compound & space group & system & functional & net magnetic moment μ [μB per atom] \\
\hline
BaScCoO6 & P312 & - & PBEsol+SOC & 0.44 \\
TiN & P-6m2 & on the lattice of MoN & r2SCAN meta-GGA & 0.44 \\
H1 I1 Mn1 O1 & Pmc2_1 & under biaxial strain of -1% in the (010) plane & r2SCAN meta-GGA & 0.00 \\
Co3 Cu5 & P4mm & - & BLYP & 0.59 \\
VZr2NbO8 & Cmm2 & - & SCAN & 0.17 \\
Fe2 Mg1 Pd9 & I4/mmm & 67% unlike-species pairs, I4/mmm ordering & N12 & 0.67 \\
Au1 Fe1 & R-3m & antiferromagnetic order between adjacent (10-11) planes & GGA-PBEsol & 0.00 \\
Sc7Fe2Te2 & Imm2 & - & GGA-PBEsol & 0.06 \\